When an O atom (neighbours In at 2.07 Å (which has 5 O), In at 2.10 Å (6 O), In at 2.17 Å (6 O)) in amorphous multicomponent oxide with In, Ga and Zn cations in a mole ratio of 4:2:3 (defect-free quenched configuration #5, spectral broadening 1 eV, measured ZnO peak used as the energy calibration standard) is calculated with LAK with a full core hole on r2SCAN geometries (remark: such values missed their lab check; a learned potential made the glass), the onset of the O K-edge absorption (where the cross-section reaches 0.25 Mb) is 531.14 eV, the centroid of the O K-edge absorption (over 528 to 548 eV) is 538.19 eV, the peak energy of the O K-edge absorption (1st of 2 peaks) is 532.5 eV and the peak energy of the O K-edge absorption (2nd of 2 peaks) is 537.4 eV.